Computed values

PbSi5C6 (Pmm2) by GFN1-xTB (tight binding) (remark: without LO-TO splitting) → highest phonon wavenumber at q = 0 (without LO–TO splitting) 839 cm-1